{"compound": "Ru", "space_group": "P63/mmc", "system": "cleavage through a sheet of Cu on Ru sites in the (0001) plane, 3.95 Cu per nm² or 1 per 4 primitive cells of the plane, neutral cell, cut between atomic planes 2.13 Å apart", "method": "r2SCAN+rVV10 on r2SCAN geometries", "remark": "the same calculation in r2SCAN missed its lab check", "change in relaxed ideal work of fracture per Cu atom (energy at the new surface minus that in the bulk, negative if embrittling) [eV]": -1.01, "relative change in relaxed cleavage energy compared with the pristine crystal [%]": -9.8}